compound & system & functional & shortest Mn–Al interatomic distance [Å] & shortest Mn–Ru interatomic distance [Å] & Mn solute Bader net charge [e] & change in grain boundary normal expansion with respect to the clean boundary [Å] & m_Mn, magnetic moment of the Mn solute [Bohr magnetons] \\
\hline
Mn-decorated Σ9 [1-10] (221) symmetrical tilt GB in CsCl-type RuAl (Mn on Ru sites) & 3.75 solutes per nm² of boundary & DFT (r2SCAN) & 2.61 & 2.78 & 0.27 & 0.04 & 3.51 \\